At the HSEsol level, ZnHgSi2As4 (I-4) shows a computed least direct gap of 1.54 eV, a computed band gap with spin-orbit coupling of 1.44 eV, a density of 5.83 g/cm³ and an energy above competing phases of 6 meV/atom.

According to DFT (r2SCAN), Sb2Si2O7 (Fdd2) has a computed least direct gap of 4.71 eV.

At the r2SCANh level, Au2BaSiTe4 (I222) shows a computed least direct gap of 1.05 eV, a density of 6.58 g/cm³ and an energy above competing phases of 0 meV/atom.

Experimentally, PbTiO3 (macedonite, tetragonal perovskite, P4mm) has a density of 7.82 g/cm³. At the r2SCANh level, PbTiO3 (R-3) shows a computed least direct gap of 3.71 eV, a computed band gap with spin-orbit coupling of 3.05 eV, a density of 6.10 g/cm³ and an energy above competing phases of 11 meV/atom.